Crystal  Case  Theory  Remark  Result
Ru(CH₃CH)* → Ru* + CH₃CH* on the Ru(10-15) surface  -  RPBE//rev-vdW-DF2  this method puts whole depositions too far uphill  energy change of the surface reaction, each species adsorbed on its own 0.15 eV
an isolated pair of neutral Co and Nb atoms  lowest electronic state found, relative to the separate atoms  scalar-relativistic ωB97M-V  not checked against measurements  V(r = 2 Å) -0.920 eV
aqueous conversion of [RuF2(OH)3(H2O)]²⁻ (octahedral, doublet) to [RuF2(OH)3]²⁻ (square pyramidal, quartet)  equation balanced using liquid H2O  ωB97M-V/SMD//B3LYP-D4 with no outer waters  not checked against measurements  ΔG⦵ at 25 °C 42.8 kJ mol⁻¹
a-InGaZnO (In:Ga:Zn = 10:1:1)  O atom (bonded to 4 In; 2.85 Å from the defect) at an O vacancy (charge 0; the missing O was bonded to 2 In and 1 Ga; nearest metals Ga at 1.8 Å, In at 2.1 Å, In at 2.6 Å, In at 3.1 Å and In at 3.2 Å)  r²SCAN  such values missed their lab check; a learned potential made the glass; it may ionize in a larger cell  electric quadrupole coupling constant C_Q of the O-17 nucleus 2.38 MHz; quadrupolar asymmetry parameter ηQ 0.88
clean Si(001)-2x1 with its in-plane lattice constant changed by −3.0%  reaction P (adatom) + Si (top layer) → P (top layer) + Si (adatom) (an adatom's exchange into the top layer), cell cross-section 2.22 nm² parallel to the surface  transition-state theory on rev-vdW-DF2//r²SCAN+rVV10  not checked against measurements  lg(k/s⁻¹) at 400 °C 6.6; lg(k/s⁻¹) at 600 °C 8.1; lg(k/s⁻¹) at 800 °C 9.1; lg(k/s⁻¹) at 1000 °C 9.7
S + Mo system (two neutral atoms in free space)  interaction energy as a fraction of the bare internuclear repulsion, lowest state identified  scalar-relativistic r²SCAN  not checked against measurements  screening function at r = 1.1 Å 0.00787; screening function at r = 1.2 Å 0.00543; screening function at r = 1.3 Å 0.00363; screening function at r = 1.4 Å 0.00226; screening function at r = 1.5 Å 0.00127; screening function at r = 1.6 Å 0.000566
gas-phase ion-pair formation e⁻ + Sn(OH)(dmamp) → Sn(OH)⁻ + dmamp⁺ (rearranged) + e⁻  dmamp: 1-dimethylamino-2-methyl-2-propoxo  ωB97M-V//ωB97X-D3(BJ)  not checked against measurements  thermochemical threshold at 0 K 8.07 eV
K + Mo system (two neutral atoms in free space)  lowest state found, repulsive part of V(R), classical collision of moving K with stationary Mo, lab-frame projectile energy  scalar-relativistic r²SCAN  not checked against measurements  nuclear stopping cross-section εn at an incident energy of 141 eV 236 eV Å²; nuclear stopping cross-section εn at an incident energy of 422 eV 427 eV Å²; nuclear stopping cross-section εn at an incident energy of 1407 eV 743 eV Å²; nuclear stopping cross-section εn at an incident energy of 4222 eV 1080 eV Å²